DFT results

rev-vdW-DF2 gives a sheet of gallium(II) selenide in C2/m (1-layer) an electron affinity (EA) of 3.90 eV. Measurements on GaSe (phase not stated) find an electron affinity of 3.35 eV. revPBE gives Ru replacing Co (Ru_Co) in cobalt triantimonide in Im-3 (25% Ru doping) a calculated electronic gap between occupied and empty levels of 0.000 eV. MACE-MPA-0 (machine-learned potential) gives the RuVN(100) surface in I-4m2 (d_slab = 10.1 Å) a specific surface energy of 1.35 J/m². DFT-r2SCAN gives Cl replacing Se (Cl_Se) (6-fold site) in a sheet of Bi3Se4 (1 out of 16) a WF of 4.67 eV. PET-MAD-S 1.6+D3(BJ) (machine-learned potential) gives Bi2Sb2Se3TeS2 in Cm a volume per atom of 28.1 A^3/atom. PBEsol+D3 gives Ga3P2N in Cc a ΔEf of -0.43 eV/atom. DFT-HSE06 predicts that the (010) surface of SnGe2Te3 in Cm (8.6 Å film) has an electron affinity (EA) of 3.90 eV. SevenNet-l3i5 (machine-learned potential) gives LaYO3 in P2/m a volume per atom of 15.3 A^3/atom. SCAN predicts that the neutral He interstitial (He_i) in SrBa2P2O8 in R-3m (26-atom supercell, elemental reference states) (remark: doubtful: it includes the strain energy of another functional's geometry) has a defect formation enthalpy ΔHf of 1.15 eV. DFT-PBEsol predicts that the AlZrC2(110) surface in P4/mmm (d_slab = 11.4 Å) has a specific surface energy of 1.26 J/m². DFT-PBEsol predicts that Al6Co2RhRu3 in Cmmm has a volume per atom of 12.7 A^3/atom. optB88-vdW predicts that the cotunnite-type strontium hydride(001) surface in Pnma (d_slab = 18.0 Å) has an ionization potential of 4.64 eV. DFT-PBEsol predicts that Sb replacing Ge (Sb_Ge) (site 1 of 2) in ZrHfGe2O8 in I-4m2 (1 out of 6) (remark: doubtful) has a total magnetization of the cell of 0.110 μB and a maximum local spin moment of 0.021 μB. DFT-PBE predicts that Pd replacing Ru (Pd_Ru) in RuBiO3 in R3c (25% Pd doping) has a DOS within ~0.4 eV of EF of 0.533 states/eV per atom. DFT-PBEsol predicts that ScGaInAlO6 in Cm has an average electron effective mass of 0.33 m₀. WC gives the rutile vanadium dioxide(001) surface in P4_2/mnm (d_slab = 4.2 Å) a total magnetic moment per atom of 0.11 μB/atom. DFT-PBE gives the TiW2HfO8(010) surface in Cmmm (d_slab = 3.4 Å) a WF of 4.64 eV. PBE+D3(BJ) predicts that Te substituting for I in wurtzite CuI in P63mc (1 in 18) (remark: doubtful: it includes the strain energy of another functional's geometry) has a ΔE_sub of 0.89 eV. DFT-PBE gives a neutral Au monovacancy (V_Au) in PbAuY in F-43m (simulation box of 24 atoms) a DOS within ~0.4 eV of EF of 0.232 states/eV per atom. PBE+D3(BJ) predicts that a sheet of W2S3Te in Pmc21 (1 layer) (remark: doubtful) has an ionization potential of 4.82 eV. MACE-MPA-0+D3(BJ) (machine-learned potential) gives neutral antisite Ga on the Al sublattice (Ga_Al) (site 2 of 2) in Al2GaInO6 in R3 (40-atom supercell, elemental reference states) a defect formation enthalpy ΔHf of 2.96 eV. DFT (LDA) gives Pb replacing In (Pb_In) in luzonite-type Ga3InAs4 (1 out of 4) (remark: doubtful: it includes the strain energy of another functional's geometry) a ΔE_sub of 1.47 eV. DFT-PBEsol gives Ge substituting for Si in orthorhombic PtSi in Pnma (12.5% Ge) a DOS within ~0.4 eV of EF of 0.249 states/eV per atom. DFT-PBEsol predicts that GaAlIn4Y4N10 in P2/m has a mean nearest-neighbour (NN) distance of aluminum for a coordination number of 6 of 2.200 angstrom and a mean nearest-neighbour (NN) distance of gallium for a coordination number of 6 of 2.247 angstrom. DFT-r2SCAN gives the cristobalite-type boron arsenate(100) surface in I-4 (d_slab = 4.6 Å) a specific surface energy of 1.66 J/m². DFT-PBEsol predicts that the cadmium telluride(110) surface (d_slab = 13.8 Å) has an electron affinity (EA) of 4.02 eV. In the lab, CdTe (cubic, F-43m) shows an electron affinity of 4.28 eV. RPBE predicts that the wurtzite boron nitride(10-10) surface (d_slab = 8.8 Å) (remark: doubtful: it includes the strain energy of another functional's geometry) has a specific surface energy of 2.03 J/m². DFT-PBE gives a (100) film of ZnMg3O4 (ca. 8 Å thick, outermost magnesium exchanged for cadmium) an ionization potential of 4.56 eV. DFT-HSE06 predicts that TiHfPbSrO6 in I-4 (remark: doubtful: it includes the strain energy of another functional's geometry) has an excess enthalpy over a mechanical mixture of I4/m Sr2HfTiO6 and I4/m Pb2HfTiO6 of -0.656 meV atom⁻¹. DFT (LDA) gives a neutral O vacancy (next to 2 Re) in Re3MoO12 in Im-3m (32-atom cell) (remark: doubtful) a DOS within ~0.4 eV of EF of 0.251 states/eV per atom. MACE-MPA-0 (machine-learned potential) gives Ni2PdPtSi2Ge2 in Pm a ΔEf of -0.46 eV/atom. PBE+D3(BJ) predicts that a sheet of nickel thiophosphate in C2/m (1-layer) (remark: not the ground state) has a cleavage energy Ecl of 0.37 J/m².